First-principles data

[DFT (PBEsol)] Na2GaAlO4 (C2/m, #12): calculated E_g (direct) = 4.029 eV
[PBE+U] Eu2Mn15Ga2C3 (R-3m): cell volume per atom = 12.8 Å³/atom
[r2SCAN+D4] BePS3, isolated sheet: electron affinity (EA) = 3.79 eV
[DFT (PBEsol)] Ge2N2O (Cmc21), +1% biaxial strain in the (001) plane: electron effective mass m* = 0.31 m_e
[MS2] Ni (Im-3m, #229): DOS within ~0.2 eV of E_F = 0.828 states/eV per atom, Fermi-surface average of v_F = 5.147 10⁵ m/s, spin polarisation of the electronic states near the Fermi level = -56.90 %, largest atomic spin magnetic moment = 0.665 Bohr magnetons; vs experiment: Ni (fcc, Fm-3m): ordered moment = 0.6 μB (for Ni, 0 K, neutron diffraction)
[DFT (PBE)] Ga2PAs (P-4m2), +2.25% shear strain between [110] and [001]: energy difference ΔE with respect to the unstrained lattice = 2.011 meV per atom, τ_shear = 1.285 GPa
[PBE+D3] In6P5As (P3m1, #156): formation energy per atom = -0.28 eV per atom
[HSE06 hybrid DFT] PbBi2SnO6 (R32, #155), at 6 GPa: calculated band gap = 1.65 eV
[MACE-MPA-0 (machine-learned potential)] MnFeCo2Ni4 (Pmm2) (remark: without LO-TO splitting): ω_max(Γ) = 259 1/cm
[LAK] GaCrP (P-62m) (remark: doubtful: it includes the strain energy of another functional's geometry): formation energy per atom = 0.21 eV per atom
[DFT (PBE)] Na2ZnGe (Cmcm, #63), +2.4% shear, axes [010] and [100]: energy difference ΔE with respect to the unstrained lattice = 0.481 meV per atom, τ_shear = 0.235 GPa
[DFT (PBE)] V5CrRu10B4 (P4/m): largest atomic spin magnetic moment = 1.200 Bohr magnetons